Calculated properties

r²SCAN (VASP, on a learned potential's structure) gives the Si jump along O–Si(IV)–O around site 8 (128° and 133° Si–O–Si angles) at a rough, +1.5%-strained (001) Si–SiO2 interface a formation energy with respect to the atom in crystalline silicon of 2.50 eV.
HSE06 (CP2K, on a learned potential's structure, mesh: 2) predicts that the Si⁰–Si¹⁺–O diffusion pathway of atomic oxygen for entry 16 (2.34 Å Si–Si bond, 139° Si–O–Si angle) in model A of the interface between (001)-oriented silicon and SiO2 has a formation energy with respect to the atom in crystalline silicon of -0.33 eV.
HSE06 (VASP, on relaxed structures, repeats: 2x1x1, spin orbit: False) gives As migration along Si²⁺–O–Si⁴⁺ at a rough Si(001)/SiO2 interface (across 15, Si–O–Si bond angle 142°) a formation energy with respect to the atom in crystalline silicon of 1.67 eV.
hybrid DFT (HSE06) predicts that the Ge diffusion hop via O-C-O, with C occupying the Si⁴⁺ site, at a +4.0%-strained SiO2/Si(110) interface (model A, around site 12, ∠Si-O-Si = 131° and 129°) has a formation energy with respect to the atom in crystalline silicon of 2.11 eV, a final-state energy relative to the initial state of the hop of 0.04 eV and an activation barrier E_a for the diffusion jump of 2.46 eV.
r²SCAN (VASP, on a learned potential's structure, repeats: 2x2x1) gives the B atom diffusing along Si(0)–Si(II)–O at the model B (001) Si–SiO2 interface (entry 34, 2.34 Å Si–Si bond, 145° Si–O–Si angle) a formation energy with respect to the atom in crystalline silicon of 1.78 eV.
HSE06 (VASP, on relaxed structures, arrangements: 3) predicts that an atom of potassium moving across linkage 15 (Si²⁺-O-Si⁴⁺, bond angle of 142 degrees) in model A of the interface between Si(001) and SiO2 has a formation energy with respect to the atom in crystalline silicon of -6.48 eV.
hybrid DFT (HSE06) predicts that S hopping along Si¹⁺-O-Si²⁺ at a Si(001)/SiO2 interface, model A (across 13: Si-O-Si 141°) has a formation energy with respect to the atom in crystalline silicon of -0.06 eV, a final-state energy relative to the initial state of the hop of 0.360 eV and an activation barrier E_a for the diffusion jump of 1.05 eV.
r²SCAN (CP2K, relaxed) gives the O–Si⁴⁺–O migration pathway for Ge around site 9 of amorphous SiO2 sample A (Si–O–Si angles of 123° and 127°) a formation energy with respect to the atom in crystalline silicon of 3.59 eV.
HSE06 (VASP, on a learned potential's structure, mesh: 4) gives the Li jump along the O-Si⁴⁺-O unit at site 28, with Si-O-Si bond angles of 153° and 134°, in SiO2/Si(001) interface model B at an applied strain of -1.5% a formation energy with respect to the atom in crystalline silicon of -0.72 eV.
hybrid DFT (HSE06) predicts that H hopping along Si⁰-Si³⁺-O at a Si(001)/SiO2 interface, model B (entry 54: Si-Si 2.34 Å, Si-O-Si 153°) has a formation energy with respect to the atom in crystalline silicon of -0.01 eV, a final-state energy relative to the initial state of the hop of 0.04 eV and an activation barrier E_a for the diffusion jump of 1.22 eV.
HSE06 (VASP, on a learned potential's structure) predicts that N hopping along C(for Si⁴⁺)-O-Si⁴⁺ in amorphous SiO2, model B (across 2: Si-O-Si 117°) has a formation energy with respect to the atom in crystalline silicon of 2.41 eV.
HSE06 (VASP, on relaxed structures, arrangements: 3) predicts that As hopping along O-Si⁴⁺-S(for O) at a Si(110)/SiO2 interface, model E (around 20: Si-O-Si 148° and 132°) at -5.0% strain has a formation energy with respect to the atom in crystalline silicon of 4.53 eV.
hybrid DFT (HSE06) predicts that phosphorus migrating along the Si²⁺–O–Si²⁺ linkage in model A of the Si(001)–SiO2 boundary (across 10, 139° Si–O–Si angle) has a formation energy with respect to the atom in crystalline silicon of 2.49 eV.
hybrid DFT (HSE06) predicts that Si diffusion via Si⁰-Ge-O (Ge on the Si³⁺ site) in SiO2/Si(001) interface model A (entry 1, d(Si-Si) = 2.39 Å, ∠Si-O-Si = 118°) has a formation energy with respect to the atom in crystalline silicon of 3.58 eV, a final-state energy relative to the initial state of the hop of -0.330 eV and an activation barrier E_a for the diffusion jump of 1.22 eV.
hybrid DFT (HSE06) gives the O–Si(IV)–O hop of sodium around site 1 (∠Si–O–Si = 109° and 131°) in model C of amorphous SiO2 a formation energy with respect to the atom in crystalline silicon of -1.37 eV.
r²SCAN (CP2K, relaxed) gives Mg migration along the O–Sn–O path (Sn substituting for Si⁴⁺) at the Si(110)/SiO2 interface (model A, around site 20, Si–O–Si angles of 139° and 135°) a formation energy with respect to the atom in crystalline silicon of -6.09 eV.
hybrid DFT (HSE06) gives Si(110)/SiO2 interface model G with one P atom hopping along Si(3+)-NH-Si(3+) (NH replacing O, across #4, 125° Si-O-Si angle) a formation energy with respect to the atom in crystalline silicon of 4.37 eV, a final-state energy relative to the initial state of the hop of 0.820 eV and an activation barrier E_a for the diffusion jump of 0.82 eV.
PET-MAD (a learned potential) gives the Si⁰–Si²⁺–Ge hop of a single sulfur atom, with germanium in place of one oxygen, at the +0.4%-strained Si(001)–SiO2 boundary (model B, no. 45, Si–Si = 2.33 Å, Si–O–Si = 149°) a formation energy with respect to the atom in crystalline silicon of -0.92 eV.
PET-MAD (a learned potential, repeats: 2x2x1) gives Ar hopping along Si⁰-Si³⁺-O at a thick Si(001)/SiO2 interface, model F (entry 7: Si-Si 2.35 Å, Si-O-Si 131°) a formation energy with respect to the atom in crystalline silicon of -6.67 eV.
r²SCAN (VASP, on a learned potential's structure, mesh: 4) gives the bismuth diffusion jump along Si⁰–Si¹⁺–O in SiO2/Si(001) interface model B (entry 66, d(Si–Si) = 2.44 Å, ∠Si–O–Si = 167°) a formation energy with respect to the atom in crystalline silicon of 2.18 eV.
hybrid DFT (HSE06) gives the I diffusion step in oxygen-deficient amorphous SiO2 (one O vacancy, pathway Si3+–Si3+–O, entry 3, r(Si–Si) = 2.32 Å, θ(Si–O–Si) = 119°) a formation energy with respect to the atom in crystalline silicon of -1.66 eV and an activation barrier E_a for the diffusion jump of 2.99 eV.
HSE06 (CP2K, on a learned potential's structure) gives Te hopping along O-Si⁴⁺-O in amorphous SiO2, model A (around 1: Si-O-Si 119° and 138°) a formation energy with respect to the atom in crystalline silicon of 1.40 eV.
r²SCAN (VASP, relaxed, arrangements: 3) gives H diffusing in amorphous SiO2 by the As-Si(IV)-CH2 pathway with two O atoms replaced by As and CH2 (model E, around site no. 31, θ(Si-O-Si) = 120° and 120°) a formation energy with respect to the atom in crystalline silicon of -2.40 eV.
hybrid DFT (HSE06) predicts that germanium moving along the O-Sn-O linkage formed by tin substitution for Si⁴⁺ in model B of the interface between Si(110) and SiO2, strained by +2.0% (around site 16, Si-O-Si angles of 136° and 135°) has a formation energy with respect to the atom in crystalline silicon of 3.25 eV.